Q: What does PBEsol give for the (001) facet of wolframite-type nickel tungstate (d<sub>slab</sub> = 4.9 Å) (remark: not the ground state)?
A: The VBM depth below vacuum is 6.38 eV.

Q: What does r²SCAN+D3(BJ) give for a sheet of B4N3P (space group R-3m) (5 layers) (remark: doubtful)?
A: The VBM depth below vacuum is 5.95 eV.

Task: estimate the r²SCAN+rVV10 result for a sheet of ReAg2Cl6 (space group R-3) (2 layers).
Answer: VBM depth below vacuum 6.72 eV

Q: What does PBE0@PBE give for a 2D form of ordered WS<sub>1.5</sub>Se<sub>0.5</sub> (space group No. 10) (1 monolayer) (remark: doubtful)?
A: The VBM depth below vacuum is 6.34 eV.

Q: What does LDA give for a 2D form of boron arsenide (space group No. 187) (2 layers thick) (remark: doubtful)?
A: The VBM depth below vacuum is 5.09 eV.

Q: What does r²SCAN+rVV10 give for a 2D form of stannous sulfate (space group No. 62) (1 monolayer)?
A: The VBM depth below vacuum is 8.48 eV.

Task: estimate the PBE result for the (001) surface of rock-salt RbF (space group Fm-3m) (11.5 Å film).
Answer: VBM depth below vacuum 5.68 eV

Q: What does PBEsol give for the (100) surface of α-cristobalite-like CO2 (space group P41212) (4.1 Å film)?
A: The VBM depth below vacuum is 8.07 eV.

Q: What does HSEsol give for a 2D form of bismuth telluroiodide (space group No. 156) (2 layers thick) (remark: doubtful)?
A: The VBM depth below vacuum is 5.52 eV.

Task: estimate the PBEsol result for the (010) facet of cadmium stannate (space group No. 55) (d<sub>slab</sub> = 10.0 Å).
Answer: VBM depth below vacuum 5.96 eV

Task: estimate the HSEsol result for the (11-20) surface of PbSi3C4 (space group P3m1) (8.1 Å film).
Answer: VBM depth below vacuum 4.72 eV

Q: What does HSE06@PBE give for the (11-20) facet of ordered Ga<sub>0.5</sub>Al<sub>0.5</sub>N (space group No. 156) (d<sub>slab</sub> = 7.9 Å)?
A: The VBM depth below vacuum is 6.59 eV.

Task: estimate the HSE06@PBE result for the (110) surface of antifluorite Na2Se (space group Fm-3m) (4.8 Å film).
Answer: VBM depth below vacuum 5.02 eV

Task: estimate the r²SCAN+rVV10 result for the (110) facet of YScInN<sub>3</sub> (space group No. 107) (d<sub>slab</sub> = 4.7 Å).
Answer: VBM depth below vacuum 3.67 eV

Task: estimate the SCAN result for the (11-20) facet of ordered In<sub>0.5</sub>Ga<sub>0.5</sub>P<sub>0.5</sub>As<sub>0.5</sub> (space group No. 160) (d<sub>slab</sub> = 8.3 Å).
Answer: VBM depth below vacuum 5.30 eV

Q: What does r2SCAN give for the (010) facet of lead sesquioxide (space group No. 14) (d<sub>slab</sub> = 11.5 Å)?
A: The VBM depth below vacuum is 5.26 eV.

Q: What does HSE06@PBE give for the (010) facet of hafnium silicate (space group No. 65) (d<sub>slab</sub> = 9.8 Å)?
A: The VBM depth below vacuum is 8.09 eV.

Task: estimate the HSE06@PBE result for the (001) facet of B1 rubidium hydride (d<sub>slab</sub> = 11.9 Å).
Answer: VBM depth below vacuum 4.20 eV

Task: estimate the PBE+D2 result for the (11-20) surface of Al2CS (space group R3m) (10.4 Å film).
Answer: VBM depth below vacuum 4.76 eV

Q: What does PBEsol give for the (100) facet of NaAlGe (space group No. 129) (d<sub>slab</sub> = 4.2 Å)?
A: The VBM depth below vacuum is 3.14 eV.

Task: estimate the r2SCAN result for the (010) facet of BeCd<sub>4</sub>Se<sub>2</sub>Te<sub>3</sub> (space group No. 8) (d<sub>slab</sub> = 6.5 Å).
Answer: VBM depth below vacuum 5.74 eV

Q: What does PBEsol give for the (100) facet of Ga<sub>2</sub>AlPAs<sub>2</sub> (space group No. 119) (d<sub>slab</sub> = 5.9 Å)?
A: The VBM depth below vacuum is 5.22 eV.

Task: estimate the r2SCAN result for the (010) facet of In<sub>5</sub>NP<sub>3</sub>As (space group No. 44) (d<sub>slab</sub> = 6.1 Å).
Answer: VBM depth below vacuum 4.93 eV

Task: estimate the PBE+D3(BJ) result for a 2D form of ordered GaSe<sub>0.5</sub>S<sub>0.5</sub> (space group No. 186) (4 layers thick) (remark: doubtful).
Answer: VBM depth below vacuum 4.95 eV